Computed values

Crystal	Symmetry	System	Theory	ΔHf [eV atom⁻¹]	observed
U5Ge3	I4/mcm	no spin	DFT (r2SCAN)	-0.1	U5Ge3 (P63/mcm): formation enthalpy = -56.2 kcal/mol (298 K)
Sc2HfGe7Te12	C2/m	-	r2SCAN+rVV10	-0.4	-
Mg7RuMo16O56	No. 1	-	hybrid DFT (HSE06)	-2.1	-
Zr6Hg2C5	R-3m	-	DFT (r2SCAN)	-0.9	-
Mn15O16	No. 65	-	r2SCAN+U	-2.0	-
Al2(CO3)3	No. 176	-	r2SCAN+rVV10	-2.1	-
CuSc2Hf2N5	No. 166	-	DFT (r2SCAN)	-1.7	-
Y18MnMo5O36	P-1	-	r2SCAN+U	-3.5	-
HfAl2Ge	I4/mmm	-	DFT (r2SCAN)	-0.4	-
CuBSeS	No. 33	-	DFT (r2SCAN)	-0.3	-
GeSiS3	No. 14	-	DFT (r2SCAN)	-0.5	-
Zr3MoSi4O16	Pmm2	-	DFT (r2SCAN)	-3.1	-
CsTa6Si6N15	No. 189	-	DFT (r2SCAN)	-1.3	-
Al2HfO5	P2/m	-	DFT (r2SCAN)	-3.4	-
Co3Ir2Ga4Al2	No. 164	-	DFT (PBEsol)	-0.5	-
IrCu	No. 12	-	DFT (r2SCAN)	0.0	-
Ni17O16	R3m	-	DFT (r2SCAN)	-1.0	-
VW2CoB3	No. 63	-	DFT (r2SCAN)	-0.6	-
Ta2SbSe2	No. 11	-	r2SCAN+D3	-0.6	-
Mn2Os3Si	Immm	no spin	DFT (r2SCAN)	0.2	-
Cs3NaCd4Te6	No. 22	-	r2SCAN+rVV10	-0.9	-
Co3Ir2Ga4Al	No. 12	-	DFT (r2SCAN)	-0.4	-
Tl8Al4Si2Te3S11	No. 1	-	r2SCAN+rVV10	-0.8	-
Cu2V2O7	C2	-	r2SCAN+U+rVV10	-1.7	-
TiW4C5	No. 38	-	DFT (r2SCAN)	-0.1	-
CsVO2(SO4)	No. 57	-	DFT (r2SCAN)	-2.1	-
BaZnSe2	I-42d	-	DFT (r2SCAN)	-1.5	-
Cu4S3	No. 166	-	DFT (r2SCAN)	-0.2	-
Hf16Ta2CdGa4C12Bi4	P2/m	-	r2SCAN+rVV10	-0.8	-
Ca5Zn7Mo6O30	No. 2	-	DFT (r2SCAN)	-2.3	-
Ni3InC	No. 63	-	DFT (r2SCAN)	0.0	-
Mg (magnesium metal)	No. 187	-	r2SCAN+rVV10	0.1	-